Computed values

Si(100) (Fd-3m) grown on GaSb(100) (F-43m) | r2SCAN+rVV10 with HSE06 band edges | valence-band edge of the film above that of the substrate: -0.392 eV | conduction-band edge of the film above that of the substrate: 0.110 eV; vs expt.: the interface of Si with GaSb: valence band offset = 0.05 eV (Si's edge is the higher, photoemission), conduction band offset = 0.49 eV (in size, (110) face, amorphous Si on GaSb(110), staggered gaps, photoemission)
Pnma Sr2Sn(001) on R-3m Ba3As2O8(01-12) | r2SCAN+rVV10 with HSE06 band edges | valence-band edge of the film above that of the substrate: 5.33 eV | conduction-band edge of the film above that of the substrate: -0.407 eV
CdSiAs2(110) (I-42d) grown on Ge(110) (Fd-3m) | r2SCAN+rVV10 with HSE06 band edges | valence-band edge of the film above that of the substrate: -0.800 eV | conduction-band edge of the film above that of the substrate: -0.0171 eV
Cs2TeCl6(110) (Fm-3m) grown on HfO2(100) (P42/nmc), fit 3 | r2SCAN+rVV10 with HSE06 band edges | valence-band edge of the film above that of the substrate: 0.378 eV | conduction-band edge of the film above that of the substrate: -2.74 eV
P3121 Te(10-10) on Fm-3m PbS(100) | r2SCAN+rVV10 with HSE06 band edges | valence-band edge of the film above that of the substrate: -0.0955 eV | conduction-band edge of the film above that of the substrate: -0.127 eV
K2Se(110) (Fm-3m) grown on Si(110) (Fd-3m) | r2SCAN+rVV10 with HSE06 band edges | valence-band edge of the film above that of the substrate: -1.86 eV | conduction-band edge of the film above that of the substrate: -0.0120 eV
MgTi2O5(001) (Cmcm) grown on ZrS2(0001) (P-3m1) | r2SCAN+rVV10 with HSE06 band edges | valence-band edge of the film above that of the substrate: 0.409 eV | conduction-band edge of the film above that of the substrate: 3.19 eV
Fd-3m Mg2GeO4(110) on Fd-3m MgAl2O4(110) | r2SCAN+rVV10 with HSE06 band edges | valence-band edge of the film above that of the substrate: -0.319 eV | conduction-band edge of the film above that of the substrate: -2.34 eV